First-principles data

TiCu2 (P6/mmm), (10-10) surface, 14.5 Å film | r2SCAN+D3(BJ)-ATM | surface energy: 2.59 J/m2
(010) Ti3C2N surface (Immm), film thickness 6.4 Å | PBEsol | surface energy: 1.74 J/m2
Ti2MoSb (P4/mmm), (110) surface, 7.2 Å film | HSE06 (remark: doubtful: it includes the strain energy of another functional's geometry) | surface energy: 1.52 J/m2
(010) ordered Ba0.2Sr0.8O surface (C2/m), film thickness 5.5 Å | r²SCAN | surface energy: 1.35 J/m2